compound & space group & case & method & remark & result \\
\hline
3C-silicon carbide & F$\bar{4}$3m, no. 216 & vanadium dopant on a carbon site, charge +3, V relaxed off the site, like an interstitial beside a vacancy & HSE06 (partly with r2SCAN force constants) + T-matrix & not checked against measurements; the defect's scattering is probably a little low; a charged defect's resonance can depend on the cell's size & lowest resonant phonon-scattering frequency (sharp or broad, from the scattering phase shifts) 4.4 THz \\
bare Ir(111) substrate & - & ordered monolayer of the phosphonic acid C7H9O3P (R-PO(OH)2 → RPO3H* + ½ H2, R = benzyl) & r2SCAN+rVV10 on rev-vdW-DF2 geometries & not checked against measurements; a thicker slab probably binds a little more strongly; a small difference, which magnifies errors & reaction energy per added molecule (on going from 3.93 to 4.49 per nm², negative if favourable) -0.6 eV; reaction energy per added molecule (on going from 4.49 to 5.24 per nm², negative if favourable) -0.5 eV \\
amorphous SiO2 with 2.1 OSiMe3 and 2.1 OH per nm² & - & Hf atom (in C4H13HfO4; bonded to 4 O, and to 2 O of the surface) of reacted Hf(OMe)4 (turned into C4H13HfO4 (with H from the slab, on O)), coverage 0.69 per nm² & PBEsol ΔSCF on r2SCAN+rVV10 geometries & its lab check passed, but had no case like this; one small patch, and a learned potential made the glass; the surface is metastable, as it has a lower form; its calibration, in a metal, may not carry over; other products may be lower; less sure for a transition metal in a compound & core-level Hf 4f7/2 binding energy (from the vacuum level of the adsorbate-free surface, calibrated to one measured line) 20.42 eV \\
HZO & Pc, no. 7 & titanium dopant on a hafnium site (Ti$_\text{Hf}$), net spin 0 μB at charge 0 and 1 μB at charge -1 & HSE & - & transition level above valence band (0/-1) 3.70 eV; transition level below conduction band (0/-1) 1.91 eV \\
boron phosphide & F$\bar{4}$3m, no. 216 & (1 1 1) surface plane, 18.3 Å slab, relaxed in the 1×1 cell, cut between atomic planes 1.96 Å apart, with B outermost on one side and P on the other, on the side cut with B outermost, for the P atom 0.38 Å below the outermost atom & r²SCAN & may depend on the slab's thickness & outward displacement from the bulk site 0.06 Å; lateral displacement from the bulk site 0.00 Å; Bader charge -1.04 e; shortest P-B distance 1.89 Å; atomic magnetic moment 0.04 μB \\
CCCHCC adsorbed on Al/Cu-terminated θ-CuAl2(101) & - & - & rev-vdW-DF2 & - & net Bader charge on the adsorbate -3.50 e; work function change on adsorption (one adsorbate per 1.41 nm²) -0.12 eV; highest harmonic wavenumber of the adsorbate 3092 cm-1 \\
gas-phase ligand-exchange reaction WH(O)₂Cl + BH₃ → WH₂(O)₂ + BH₂Cl & - & - & collision-limit rate theory on ωB97M-V//ωB97X-D3(BJ) & not checked against measurements; no saddle was found, and the real rate may be far lower; the pair may be trapped as a complex & log10 of an upper bound on the rate constant in cm³ molecule⁻¹ s⁻¹ (100 °C, high-pressure limit) -16.1; log10 of an upper bound on the rate constant in cm³ molecule⁻¹ s⁻¹ (200 °C, high-pressure limit) -14.6; log10 of an upper bound on the rate constant in cm³ molecule⁻¹ s⁻¹ (300 °C, high-pressure limit) -13.6; log10 of an upper bound on the rate constant in cm³ molecule⁻¹ s⁻¹ (400 °C, high-pressure limit) -12.9 \\
amorphous phase of In-Ga-Zn-O with 5:1:6 cation stoichiometry & - & metal with a share of the trapped electrons at an O vacancy holding one H (charge -1; with two electrons trapped on metals) & HSE06 ΔSCF on r2SCAN geometries & not checked against measurements; a learned potential made the glass; without the cell's charged background, about 0.2 eV higher per unit of positive charge; most sites may ionize in a larger cell; most sites are probably less stable than at charge +1 & core-level Ga 2p binding-energy shift (relative to its element's mean in the defect-free film, mean over 5 sites where that is Ga) -0.62 eV; core-level Ga 2p binding-energy shift (relative to its element's mean in the defect-free film, lowest of 5 sites where that is Ga) -0.95 eV; core-level Ga 2p binding-energy shift (relative to its element's mean in the defect-free film, highest of 5 sites where that is Ga) -0.19 eV; core-level Zn 2p binding-energy shift (relative to its element's mean in the defect-free film, mean over 11 sites where that is Zn) -0.20 eV; core-level Zn 2p binding-energy shift (relative to its element's mean in the defect-free film, lowest of 11 sites where that is Zn) -0.56 eV; core-level Zn 2p binding-energy shift (relative to its element's mean in the defect-free film, highest of 11 sites where that is Zn) 0.25 eV \\
reaction SiH2I2* → SiH2I* + I* on Si-terminated PtSi(011) (axes b < a < c) precovered with 3.8 CH3 per nm² & - & 1.58 nm² cell & RPBE//rev-vdW-DF2 & the reactant is unbound in this method, so this means little & activation barrier from the adsorbed reactant 0.35 eV \\
zero-bias junction of FE Hf$_{0.5}$Zr$_{0.5}$O$_2$(001) (Pca2_1) with Ta-terminated TaN(111) on both sides & - & 8 cation planes thick, ordered alloy, rock-salt TaN strained to fit the film, abrupt single-domain model, polarization counted from cubic fluorite, with 1/2 O added for each outermost cation at its top interface, polarized toward the top interface & HSE06 band edges on the r2SCAN+rVV10 line-up & this method missed its lab check; an electrode reconstructed & electron barrier (interface that the polarization points away from) 1.44 eV; electron barrier (interface that the polarization points toward) 1.52 eV; hole barrier (interface that the polarization points away from) 4.34 eV; hole barrier (interface that the polarization points toward) 4.27 eV \\
perovskite-type KNbO$_3$ & - & (110) film at -2% biaxial strain, space group Amm2, pseudocubic axes a ≤ b, single domain at 0 K and fixed strain & LDA & the same calculation in r2SCAN+rVV10 missed its lab check; the cell is polar, so this may be a frozen ferroelectric's response & lowest principal static permittivity 38.5; middle principal static permittivity 48.5; highest principal static permittivity 100 \\
beta-gallium oxide & - & tungsten dopant on a gallium site (W$_\text{Ga}$), charge 0, spin 3/2, on the Ga site with 6 O at a mean 2.00 Å, about Cs symmetry, nucleus: Ga with 4 O at 1.83 to 1.86 Å, 3.36 Å from the atom with the most spin, mean of 2 alike & HSE & the isotropic part lacks core polarization & isotropic ⁶⁹Ga hyperfine coupling a 24.6 MHz; axial ⁶⁹Ga hyperfine coupling b (A∥ = a + 2b) 0.88 MHz \\